Calculated properties

1. Rh4Mn2Se3S5 (Cm, No. 8): r2SCAN meta-GGA net magnetization 0.00 μB per atom